revPBE+D3 predicts that ErPO4 (I41/amd) (remark: the highest of several in any direction) has a LO(Γ) frequency of 1158 cm⁻¹.
r2SCAN+rVV10 predicts that strontium hexaferrite (SrFe₁₂O₁₉) (remark: the highest of several in any direction; with HSE06's ε∞) has a LO(Γ) frequency of 740 cm⁻¹.